DFT results

At the r2SCAN meta-GGA level, Ti3IrO (space group Cmcm) shows a spectral bandwidth of optical hyperbolicity of 0.00 eV, a chroma C* of 3, a perceptual lightness L* of 77, an a* (redness/greenness) of 0.00, a b* of 3 and a minimum plasma frequency over polarization directions of 2.74 eV.
At the r2SCAN+rVV10 level, Cu2BeSnTe4 (space group I-4) shows a shear elastic modulus of 28 GPa and a Young's modulus of 71 GPa.